compound & system & theory & remark & result \\
\hline
Cp2Ru + HCOOH thermal ALD of Ru on an Ru(0001) substrate & doses: 10 Pa for 2 s then 100 Pa for 10 s, with 5 s purges & a mean-field microkinetic model on rev-vdW-DF2 (worse than guessing on published processes) & this model missed its lab check; the model has no sink for the precursor's carbon, so any that stays limits growth; self-limited growth; the cycles swing, perhaps falsely, and their mean is taken & net Ru gain per ALD cycle at a substrate temperature of 400 °C 0.66 atoms/nm² \\
RuSi thermal ALD (RuCl₄/purge/SiH₃Cl/purge) on RuSi(110) (CsCl-type, Ru/Si-terminated) & doses: 10 Pa for 2 s then 100 Pa for 10 s, with 5 s purges & a mean-field microkinetic model on rev-vdW-DF2 (worse than guessing on published processes) & this model missed its lab check; growth from the precursor alone may be false; some by-products' volatility is assumed; self-limited growth, off the film's composition & net Ru gain per ALD cycle at a substrate temperature of 100 °C 2.1 atoms/nm²; net Si gain per ALD cycle at a substrate temperature of 100 °C 3.1 atoms/nm²; net Ru gain per ALD cycle at a substrate temperature of 200 °C 7.7 atoms/nm²; net Si gain per ALD cycle at a substrate temperature of 200 °C 12 atoms/nm² \\